* rhombohedral BiSSc2 in R3m: DFT-r2SCAN shortest Sc–S distance 2.58 Å, shortest Sc–Bi distance 3.01 Å
* tetragonal MgPt5Ti4 in P4/mmm: DFT-r2SCAN shortest Ti–Pt distance 2.73 Å, shortest Mg–Pt distance 2.77 Å
* K3Pu2SbTe6 in C2/m: r2SCAN+rVV10 shortest Sb–Te distance 3.09 Å, shortest Pu–Te distance 3.15 Å, shortest K–Te distance 3.49 Å
* trigonal BiGaSe in P3m1: r2SCAN+rVV10 shortest Ga–Se distance 2.43 Å, shortest Bi–Ga distance 2.71 Å
* orthorhombic BNi4Zn in Immm: DFT-r2SCAN NN B–B separation 1.72 Å, shortest Ni–B distance 1.93 Å, shortest Ni–Zn distance 2.45 Å
* trigonal CeI6Li2 in P-31m: r2SCAN+rVV10 shortest Li–I distance 2.99 Å, shortest Ce–I distance 3.02 Å
* tetragonal Hf2Ir2Y in I4/mmm: DFT-r2SCAN NN Ir–Ir separation 2.53 Å, shortest Hf–Ir distance 2.67 Å, shortest Y–Ir distance 3.39 Å
* Ba2CaC6O6N6 in R-3: DFT-r2SCAN shortest C–O distance 1.29 Å, shortest C–N distance 1.35 Å, shortest Ca–O distance 2.35 Å, shortest Ba–O distance 2.85 Å
* monoclinic Ba3SrZn in P21/m: DFT-r2SCAN NN Zn–Zn separation 2.49 Å, shortest Ba–Zn distance 3.45 Å, shortest Ba–Sr distance 4.22 Å
* monoclinic CeK2Na2O4 in C2/m: DFT-r2SCAN shortest Ce–O distance 2.21 Å, shortest Na–O distance 2.28 Å, shortest K–O distance 2.66 Å
* hexagonal AsCNbTa in P-6m2: DFT-r2SCAN shortest Ta–C distance 2.21 Å, shortest Nb–C distance 2.24 Å, shortest Nb–As distance 2.67 Å, shortest Ta–As distance 2.67 Å
* SrCeCuSeS2 in Cmcm: DFT-r2SCAN shortest Cu–S distance 2.32 Å, shortest Cu–Se distance 2.51 Å, shortest Ce–S distance 2.85 Å, shortest Sr–S distance 3.07 Å
* monoclinic MgMn2O12Si4 in C2: r2SCAN+U shortest Si–O distance 1.59 Å, shortest Mn–O distance 1.86 Å, shortest Mg–O distance 2.08 Å
* orthorhombic Cl8CrRb5 in Cmmm: r2SCAN+U+rVV10 shortest Cr–Cl distance 2.37 Å, shortest Rb–Cl distance 3.20 Å
* cubic Cu3O12Pd4 in Im-3: DFT-r2SCAN shortest Cu–O distance 1.84 Å, shortest Pd–O distance 2.00 Å
* rhombohedral Al7Nb6 in R-3m: DFT-r2SCAN NN Nb–Nb separation 2.47 Å, NN Al–Al separation 2.55 Å, shortest Nb–Al distance 2.84 Å
* MgZn2SeO6 in C2/c: DFT-r2SCAN shortest Se–O distance 1.77 Å, shortest Zn–O distance 1.91 Å, shortest Mg–O distance 2.02 Å
* LaPoBr in Pnma: r2SCAN+rVV10 shortest La–Br distance 3.14 Å, shortest La–Po distance 3.40 Å
* BaSrCdBiAs in Cmc21: r2SCAN+rVV10 shortest Cd–As distance 2.76 Å, shortest Sr–As distance 3.05 Å, shortest Cd–Bi distance 3.06 Å, shortest Ba–As distance 3.23 Å
* monoclinic AlAu4Mn in C2/m: DFT-r2SCAN shortest Au–Al distance 2.69 Å, shortest Mn–Au distance 2.76 Å
* orthorhombic FrMnSe3Yb in Cmcm: r2SCAN+rVV10 shortest Mn–Se distance 2.46 Å, shortest Yb–Se distance 2.86 Å, shortest Fr–Se distance 3.69 Å
* monoclinic Ca2LiSe4Y in P2/m: DFT-r2SCAN shortest Li–Se distance 2.83 Å, shortest Y–Se distance 2.84 Å, shortest Ca–Se distance 2.93 Å
* triclinic BaCdLaNbO6 in P1: DFT-r2SCAN shortest Nb–O distance 1.95 Å, shortest Cd–O distance 2.25 Å, shortest La–O distance 2.41 Å, shortest Ba–O distance 2.59 Å
* hexagonal As2CoMo in P63/mmc: DFT-r2SCAN shortest Co–As distance 2.36 Å, shortest Mo–As distance 2.56 Å